r2SCAN meta-GGA predicts that a (111̄)-oriented Ca₅(BO₃)₃F surface (Cm) (Ca-terminated, with O beneath and, on the other side, Ca₂OF-terminated, with O beneath) has an average surface energy of 0.90 J/m^2, an unoccupied surface-state position below the conduction band edge of 1.00 eV and a half the trace of the mean surface stress tensor (tensile positive) of -0.1 N/m.

r2SCAN meta-GGA gives a dilute Sn solute in Co₂MnAl (Fm3̄m) (remark: it replaces Al) a solution enthalpy at the solid solubility limit of 0.21 eV and a solute-induced volume change of 7.7 Å³ per solute atom.

r2SCAN with HSE06 band edges predicts that an Yᵢ center in Y₆WO₁₂ (R3̄) (remark: further charges may be stable) has a number of unpaired electrons per defect of charge +3 of 0.00, a number of unpaired electrons per defect of charge +2 of 1 and a number of unpaired electrons per defect of charge +1 of 0.00.

r2SCAN meta-GGA gives a (101)-oriented UNi₂B₂C surface (I4/mmm) (U-terminated, with Ni beneath) a work function Φ of 2.76 eV.

r2SCAN+U gives a (0001)-oriented BaNi₃V₂O₈(OH)₂ surface (R3̄m) (terminated by a half layer of BaO₂, with H beneath) a shift of the outer O atoms toward the vacuum, relative to the slab midplane of -0.06 Å and a shift of the outer Ba atoms toward the vacuum, relative to the slab midplane of -0.38 Å.

r2SCAN+rVV10 with HSE06 band edges gives an As_Se center in silicon diselenide (SiSe₂) (P2₁/c) (reduced coordinates (0.49, 0.19, 0.73), position 4e) an E_ZPL (hole capture, initial charge -1) of 1.64 eV, a structural relaxation energy after a defect of charge -1 captures a hole of 0.27 eV, an average phonon energy for hole capture in charge state -1 of 48 meV, a classical activation energy for non-radiative capture of a hole by the defect with charge -1 of 1.70 eV, a vertical emission energy for radiative hole capture by the -1 state of 1.37 eV and a full width at half maximum of the emission band at room temperature for hole capture at charge -1 of 0.32 eV.

r2SCAN meta-GGA gives a self-trapped hole in ordered CuIn₀.₅Al₀.₅Se₂ (I4̄) (remark: no self-trapped carrier was found) a polaron stabilization energy of 0.00 eV.

r2SCAN meta-GGA gives the (110) facet of germanium disulfide (GeS₂) (I4̄2d) (terminated by a half layer of Ge, with S beneath) a filled surface-state level above E_v of 0.47 eV, an unoccupied surface-state position below the conduction band edge of 0.50 eV and an isotropic part of the surface stress tensor (positive for tension) of 0.8 N/m.